First-principles data

- bilayer of a-ZrO2 on top of a-Al2O3, Zr atom (bonded to 6 O at 2.07 to 2.61 Å; 2.2 Å from the defect's centre; 1.6 Å into the amorphous ZrO2 from the interface) at an O vacancy (charge +1; spin moment 1 μB; 1.8 Å into the amorphous ZrO2 from the interface) in a stack: HSE06 (remark: one small model of the interface) q_Zr (IAO, ground state) 1.34 e
- o-Hf0.5Zr0.5O2(100)/a-SiO2 heterostructure, Zr atom (bonded to 7 O at 2.10 to 2.35 Å; 3.8 Å from the defect's centre; 1.3 Å into the orthorhombic Hf0.5Zr0.5O2 from the interface) at an O vacancy with added N (charge +5; 1.4 Å into the amorphous SiO2 from the interface) in a stack: HSE06 (remark: one small model of the interface; the alloy is an ordered stand-in; includes a wider rearrangement of the stack; atoms move off their sites) q_Zr (IAO, ground state) 1.69 e